Ta4Nb5 (P-3m1) by MACE-MPA-0 (machine-learned potential) → elastic constant C44 33.29 GPa, Poisson's ratio (Hill average) 0.451, longitudinal speed of sound in a polycrystal 4.056 km/s, transverse speed of sound in a polycrystal 1.211 km/s, elastic Debye temperature 156.0 K
BaPdSiGe2 (I4mm), +1% isotropic strain within the (100) plane by DFT (r2SCAN) → density of states within about 0.2 eV of the Fermi level 0.381 states/eV per atom, energy relative to the unstrained cell 1.621 meV/atom, mean in-plane stress, positive in tension 1.189 GPa
Nb2PdSi2 (Immm) by hybrid DFT (HSE06) → density of states within about 0.2 eV of the Fermi level 0.229 states/eV per atom, shear modulus (Hill average) 112.9 GPa, Young's modulus (Hill average) 287.6 GPa, Poisson's ratio (Hill average) 0.274, longitudinal speed of sound in a polycrystal 6.871 km/s, transverse speed of sound in a polycrystal 3.834 km/s
Mo3Ir (Pm-3n), under uniaxial strain of +1% in the [111] direction by DFT (LDA) → density of states within about 0.2 eV of the Fermi level 1.144 states/eV per atom
RuPdO2 (R-3m) by DFT (r2SCAN) → density of states within about 0.2 eV of the Fermi level 0.801 states/eV per atom, mean Fermi velocity 2.916 10⁵ m/s, Drude plasma energy (mean over directions) 4.511 eV, Drude plasma energy (in the basal plane) 5.442 eV, Drude plasma energy (along c) 1.353 eV, resistivity times mean free path, ρλ (mean over directions) 9.644 10⁻¹⁶ Ω m²
Li2TlGaTe4 (I-4) by SOGGA → calculated band gap 1.01 eV
GeGa2O4 (Ama2), +2% isotropic strain within the (010) plane by DFT (r2SCAN) → volume 15.0 Å³ per atom
LaAl2Si2 (P-3m1) by DFT (r2SCAN) → bulk modulus 78 GPa